{"formula": "Nb3CrC4", "sg": "Pm-3m", "xc": "r2SCAN meta-GGA", "remark": "doubtful", "energy of mixing from NbC and CrC in the Fm-3m structure [meV/atom]": 11.95}
{"formula": "NbCr₃C₄", "sg": "Pm-3m, no. 221", "xc": "r2SCAN+SOC", "remark": "doubtful: the cell and its end members may not have kept one structure", "energy of mixing from NbC and CrC in the Fm-3m structure [meV/atom]": 54.39}